DFT results

Compound; Symmetry; Case; Functional; Result
Ni₅Fe₂Mn; C222, orthorhombic; +2% equibiaxial strain in (001); LDA; "density of electronic states g(E) within roughly 0.2 eV on either side of the Fermi level 1.045 states/eV per atom; spin polarisation near the Fermi level -33.07 %; highest spin moment of any atom 2.759 Bohr magnetons"
ordered Sc₀.₅Al₀.₅N; P3m1, trigonal; in the GaAlN₂ lattice; GGA-PBE; "mean nearest-neighbour distance 1.884 Å; Sc-site bond length averaged over the 4 nearest neighbours 1.996 Å"